Computed values

1. HfNb3O8 [R-3m]: PBEsol+DMFT long-time d-shell moment in the paramagnet (maximum over sites) 0.799 μB, maximum equal-time d-shell moment 1.513 μB, QP mass enhancement 2.510
2. Sc2Rh4Pd2B [I4/mmm]: MACE-MPA-0 (machine-learned potential) (remark: without LO-TO splitting) highest phonon wavenumber at q = 0 (without LO–TO splitting) 528 cm⁻¹
3. ZrSnSe2Te2 [P-3m1], -1.5% biaxial strain in the (0001) plane: HSE06+D3(BJ) D(E) averaged from about 0.2 eV below to about 0.2 eV above EF 0.192 states/eV per atom
4. CaCdCu4O6 [Pmm2], +0.5% (001) biaxial strain: GGA-PBEsol 589 nm reflectivity 25.97 %, refractive index at a wavelength of 589 nm 1.896, optical extinction coefficient at a wavelength of 589 nm 1.363, refractive index at a wavelength of 193 nm 1.759, optical extinction coefficient at a wavelength of 193 nm 1.077
5. GeI4 [I-42m], at 6 GPa: M11 calculated band-gap energy 5.36 eV
6. Mg2PbHg4Se7 [R3m], P = 2 GPa: r²SCAN average volume per atom 28.7 Å³/atom
7. Ba2SnSTe2Se [Immm]: HSE calculated band-gap energy 0.00 eV
8. YCoZn4 [F-43m]: GGA-PBEsol calculated Eg^dir 0.714 eV
9. BaMg2AgSi [I4mm], +3% biaxial strain in the (001) plane: mBEEF (remark: doubtful: the average over energy may be far from the value at the Fermi level itself, and can even change the other way) D(E) averaged from about 0.2 eV below to about 0.2 eV above EF 0.430 states/eV per atom
10. Li2RaPbSe4 [I-42m]: GGA-PBEsol (remark: without LO-TO splitting) highest phonon wavenumber at q = 0 (without LO–TO splitting) 300 cm⁻¹
11. Sc3Tl [Pm-3m]: vdW-DF-cx single-crystal elastic constant C44 37.57 GPa, polycrystalline Poisson's ratio ν (Hill average) 0.300, longitudinal acoustic velocity (polycrystalline average) 4.145 km/s, transverse wave speed cT in a polycrystalline solid 2.215 km/s, Debye temperature (elastic) 260.8 K
12. PbHg3SeTe3 [Pmm2]: GGA-PBEsol (remark: doubtful) mean clamped-ion dielectric constant 13.17, static refractive index n(0) averaged over directions 3.629
13. Li3MgMo2Pd18 [I4mm]: r²SCAN ρ 10.14 g/cm3, mean NN distance 2.713 Å, lattice parameter a 5.503 Å, length of lattice vector c 23.28 Å, average Mo-site bond length (12 nearest neighbors) 2.727 Å
14. Li4HF3 [Pm-3m], -1.5% [111] uniaxial strain: PET-MAD-S 1.6+D3(BJ) (machine-learned potential) average volume per atom 7.7 Å³/atom
15. K2TaBr6 [Fm-3m], +1.2% [110] uniaxial strain: MACE-MPA-0 (machine-learned potential) elastic strain energy 0.136 meV/atom, longitudinal stress in uniaxial tension (+) or compression (−) 0.104 GPa
16. UPtGa5 [P4/mmm]: r²SCAN ΔHf -0.47 eV atom⁻¹
17. InGa4AlP6 [Pmm2], +3% [001] uniaxial strain: B3PW91 calculated Eg^dir 2.686 eV
18. C7H11NO4 [P21]: DFT-LDA (remark: doubtful) electron band mass 3.31 m0
19. cubic double perovskite Sr2AlTaO6, +2% [110] uniaxial strain: TPSSh photon energy at which the absorption coefficient reaches 10 μm⁻¹ 5.285 eV, 589 nm reflectivity 11.91 %, refractive index at a wavelength of 589 nm 2.054, optical extinction coefficient at a wavelength of 589 nm 0.000, refractive index at a wavelength of 193 nm 1.786, optical extinction coefficient at a wavelength of 193 nm 1.298
20. Ba4SbTe2Cl [I4/mmm]: HSE average volume per atom 42.4 Å³/atom
21. SrTiV2O8 [P-3m1]: PET-MAD-S 1.6+D3(BJ) (machine-learned potential) G_VRH 32.81 GPa, Young's modulus (Voigt–Reuss–Hill average) 86.59 GPa, polycrystalline Poisson's ratio ν (Hill average) 0.319, longitudinal acoustic velocity (polycrystalline average) 5.942 km/s, transverse wave speed cT in a polycrystalline solid 3.061 km/s, Debye temperature (elastic) 419.1 K
22. MoP2 [C2/m], +2.4% [001] uniaxial strain: OFR2 D(E) averaged from about 0.2 eV below to about 0.2 eV above EF 0.229 states/eV per atom
23. body-centered cubic Pt: WC+SOC D(E) averaged from about 0.2 eV below to about 0.2 eV above EF 1.027 states/eV per atom, average electron speed at the Fermi level 5.752 10⁵ m/s
24. VAl2Fe [Cmme]: RPA@PBEsol (remark: doubtful: it includes the strain energy of another functional's geometry) energy relative to the ordered I4/mmm structure 17.36 meV/atom
25. AgBiTe2 [R-3m], P-3m1 symmetry prior to optimization: GGA-PBEsol (remark: doubtful) relative energy vs. the R-3m polymorph -6.20 meV/atom
26. SrCu2O2 [I41/amd], +1.5% biaxial strain in the (100) plane: GGA-PBEsol electron band mass 0.29 m0
27. Hg3Mg5S7Se [P3m1], -2% (0001) biaxial strain: PBE0@PBE calculated band-gap energy 2.17 eV
28. Na2BaPb2Te4 [C2/m]: AM05 electron band mass 0.16 m0
29. InSbSnTe4, sheet: HSE06@PBE (remark: doubtful) electron affinity χ 4.24 eV
30. Ru2Co4PtGeSi4 [I4mm]: r²SCAN calculated band-gap energy 0.00 eV
31. Zr3Ir2RhGa3 [P-62m]: PET-MAD-S 1.6 (machine-learned potential) (remark: doubtful: it relaxed to a cell whose proportions differ from the given one's by over 8%) average volume per atom 16.9 Å³/atom
32. La2In2Ge2O [I4/mmm], lattice parameters set to La2Y2Ge2O values: PBEsol+SOC D(E) averaged from about 0.2 eV below to about 0.2 eV above EF 0.506 states/eV per atom